First-principles data

As6 S1 Se4 Te4, atomically thin sheet by WC (remark: doubtful: it includes the strain energy of another functional's geometry) -> formation energy 0.0 eV/atom
As1 I1 In1 Sc1 (P-6m2) by PET-OMat-S (machine-learned potential) (remark: doubtful: it includes the strain energy of another functional's geometry) -> formation energy -0.6 eV/atom
Ba2ZrSnO6 (Fm-3m) by optB88-vdW -> formation energy -3.2 eV/atom
Ag1 Cu2 Sn1 (Fm-3m) by GGA-PBE -> formation energy 0.1 eV/atom
Ca2 Se3 Te3 Zr2 (Amm2) by vdW-DF-cx (remark: doubtful: it includes the strain energy of another functional's geometry) -> formation energy -1.1 eV/atom
C5 Ge1 Si5 Sn1 (Cm) by GGA-PBE (remark: doubtful: it includes the strain energy of another functional's geometry) -> formation energy 0.3 eV/atom
Ta2NbC3 (C2/c) by GGA-PBE -> formation energy -0.7 eV/atom
Mo1 Te4 W1 (P-6m2) by r²SCAN (remark: doubtful: it includes the strain energy of another functional's geometry) -> formation energy -0.2 eV/atom
Ge4 Hf2 Nb1 Ta1 (Pmmm) by r²SCAN -> formation energy -0.3 eV/atom
Cd1 Mg2 Te4 Zn1 (Cm) by MACE-MPA-0 (machine-learned potential) -> formation energy -0.7 eV/atom
In1 N4 Sc2 Y1 (P4mm) by MACE-MPA-0 (machine-learned potential) -> formation energy -1.3 eV/atom
Mo1 Se6 W1 (P4mm) by GGA-PBE (remark: doubtful: it includes the strain energy of another functional's geometry) -> formation energy 0.1 eV/atom
Al2 C1 Hf4 N1 (P-3m1) by GGA-PBE (remark: doubtful: it includes the strain energy of another functional's geometry) -> formation energy -0.9 eV/atom
WMoN2 (P3m1) by PET-OMAD-S (machine-learned potential) -> formation energy -0.5 eV/atom
In1 N3 Sc2 (P-3m1) by PET-OMat-S (machine-learned potential) -> formation energy -1.2 eV/atom
Al3 Ga1 Ti4 (Cmmm) by GGA-PBEsol -> formation energy -0.4 eV/atom